Simulation summary

matlockite-type BiOCl; r²SCAN; mass density 7.53 g cm⁻³; formation energy with respect to competing phases -98 meV atom⁻¹; E_coh per atom 3.56 eV per atom; vs lab value: density 7.72 g/cm³ (288 K)
Gd16MnSi7O40 (P1); r²SCAN; tensile modulus 146 GPa
Li3Sb(OH)6Cl2(10-10) (P321); r2SCAN+rVV10; surface energy γ 0.16 J/m^2
SnSb2O6(OH)2 (C2/m); r2SCAN+rVV10; bulk modulus 102 GPa
BaBeH2F2(211) (Pnma); r²SCAN; surface energy γ 0.50 J/m^2
Na2CoCuAl4Si2 (I4/mmm); r²SCAN; mass density 3.28 g cm⁻³; E_coh per atom 3.63 eV per atom; DOS at the Fermi level 0.187 per eV per atom
cubic SrVO3(100); r²SCAN; surface energy γ 1.23 J/m^2
Tl2GaCl9 (C2221), (010) surface; r²SCAN; semilocal IP 8.58 eV; semilocal electron affinity χ = E_vac − EC 7.06 eV
K3SbS3 (P213); r2SCAN+rVV10; net magnetization 0.00 μB/atom
Fe7Rh2Al (P4/mmm); GGA-PBEsol; shear modulus 95 GPa; tensile modulus 244 GPa
Hf7Ti2Bi6 (P-3c1); r²SCAN; largest atom-resolved magnetic moment 0.76 μB; magnetization 0.00 T; absolute DOS spin polarization at EF 0.00 %; energy gain of the FM state over the most stable alternative spin configuration -20 meV per magnetic atom
Mn4GaSe8 (F-43m); r²SCAN; weighted surface energy of the Wulff shape 0.21 J/m^2; Wulff shape flatness 1; elongation of the equilibrium crystal shape 1; energy of formation for a particle 5 nanometres in size -0.677 eV per atom
ScZr3Fe2Al6 (R3m); r²SCAN; bulk modulus 116 GPa
W5Mo2Ge2 (I4/mmm); r²SCAN; E_form -0.03 eV per atom
FeSi-type RuSi(210) (P213); r²SCAN; surface energy γ 2.46 J/m^2
InAlCl4 (C2/c); r²SCAN; net magnetization 0.00 μB/atom